Formula & Space group & Case & Theory & Remark & Result \\
\hline
Ni4TiSi3 & R3 & - & DFT (r2SCAN) & - & lattice parameter along the a axis 6.120 Å; lattice constant c 8.705 Å; theoretical density 6.474 g/cm3; average nearest-neighbor distance ⟨dNN⟩ 2.365 Å; avg. distance from Ti to its 7 NNs 2.547 Å \\
MnFeNi & P3m1 & (11-20) surface, 6.1 Å film & DFT (PBEsol) & doubtful & average nearest-neighbor distance ⟨dNN⟩ 2.286 Å; distance between the top and bottom atomic planes of the slab 4.723 Å; minimum interatomic distance 2.236 Å \\
TiMo5 & P2/m & (100) surface, 11.0 Å film & PW91 & - & calculated band gap Eg 0.0 eV \\
CuAlI4 & C2/m & two-dimensional (2D) nanosheet, 3L & hybrid DFT (HSE06) & - & calculated band gap Eg 1.5 eV \\